Simulation summary

- baddeleyite (zirconium dioxide), fluorine–calcium complex (FO–CaZr), charge 0, spin 1/2, on the O site with 3 Zr at a mean 2.09 Å, about C1 symmetry, nucleus: F with 2 Zr at 2.11 to 2.25 Å and 1 Ca at 2.23 Å, part of the defect, 2.95 Å from the atom with the most spin: PBEsol on HSE06 geometries (remark: this charge is never the stable one; in a test radical the isotropic part was over 25% off the all-electron value) isotropic ¹⁹F hyperfine coupling a -0.66 MHz, axial ¹⁹F hyperfine coupling b (A∥ = a + 2b) 3.25 MHz
- monoclinic HfO2 [P21/c], F on O's site next to Nb on Hf's site, charge +1, spin 1/2, on the O site with 3 Hf at a mean 2.08 Å, about C1 symmetry, nucleus: F with 2 Hf at 2.13 to 2.25 Å and 1 Nb at 2.22 Å, part of the defect, 2.22 Å from the atom with the most spin: HSE06 (remark: in a test radical the isotropic part was over 25% off the all-electron value) isotropic ¹⁹F hyperfine coupling a 5.91 MHz, axial ¹⁹F hyperfine coupling b (A∥ = a + 2b) 22.7 MHz